Computed values

WNb2TiN4 in Pmm2, No. 25 was studied in PBEsol, where its room-temperature resistivity equals 23 μΩ cm.

Sn4Se5S3 in Cm was studied in MACE-MPA-0 (machine-learned potential), where its average volume per atom equals 26 Å^3/atom.